HfCuTlSe3 in Cmcm was studied in r2SCAN meta-GGA, where its density ρ equals 7.91 g cm⁻³, its E_hull (compound itself excluded from the hull) equals -12 meV per atom and its cohesive energy Ec equals 4.32 eV per atom.
BaSb2Te2S2 in P21/m was studied in r2SCAN meta-GGA, where its density ρ equals 4.90 g cm⁻³, its E_hull (compound itself excluded from the hull) equals 30 meV per atom and its cohesive energy Ec equals 3.35 eV per atom.
BaLiGe2 in Pnma was studied in r²SCAN+rVV10, where its density ρ equals 4.75 g cm⁻³, its E_hull (compound itself excluded from the hull) equals -28 meV per atom, its cohesive energy Ec equals 3.62 eV per atom and its electronic density of states at the Fermi level N(EF) equals 0.22 per eV per atom.
Sn3O4 in P21/c was studied in r2SCAN meta-GGA, where its density ρ equals 5.94 g cm⁻³, its E_hull (compound itself excluded from the hull) equals 15 meV per atom and its cohesive energy Ec equals 4.61 eV per atom.
Within r²SCAN+D4, SO3ClF in P21 is found to have a density ρ of 2.16 g cm⁻³ and an E_hull (compound itself excluded from the hull) of 78 meV per atom.
Within r²SCAN+rVV10, ZrCsI2F5 in P2/m is found to have a density ρ of 3.99 g cm⁻³ and a cohesive energy Ec of 4.46 eV per atom.
Within r2SCAN meta-GGA, Sn3Zr5N in P63/mcm is found to have a density ρ of 7.67 g cm⁻³, an E_hull (compound itself excluded from the hull) of -18 meV per atom, a cohesive energy Ec of 5.73 eV per atom and an electronic density of states at the Fermi level N(EF) of 0.50 per eV per atom.
GaIr2Li in Fm-3m was studied in DFT (PBEsol), where its density ρ equals 15.01 g cm⁻³ and its electronic density of states at the Fermi level N(EF) equals 0.78 per eV per atom.
Within r2SCAN meta-GGA, BiTh2LaSb2 in P-3m1 is found to have a density ρ of 8.63 g cm⁻³, an E_hull (compound itself excluded from the hull) of 28 meV per atom, a cohesive energy Ec of 5.01 eV per atom and an electronic density of states at the Fermi level N(EF) of 0.61 per eV per atom.
TlTiOF3 in Pmm2 was studied in r2SCAN meta-GGA, where its density ρ equals 5.67 g cm⁻³ and its cohesive energy Ec equals 5.06 eV per atom.
AlScTe in P4/nmm was studied in r²SCAN+rVV10, where its density ρ equals 4.85 g cm⁻³, its E_hull (compound itself excluded from the hull) equals 292 meV per atom, its cohesive energy Ec equals 4.21 eV per atom and its electronic density of states at the Fermi level N(EF) equals 0.61 per eV per atom.
Within optB86b-vdW, PbBiTe3 in R3m is found to have a density ρ of 7.78 g cm⁻³, an E_hull (compound itself excluded from the hull) of 89 meV per atom and an electronic density of states at the Fermi level N(EF) of 0.78 per eV per atom.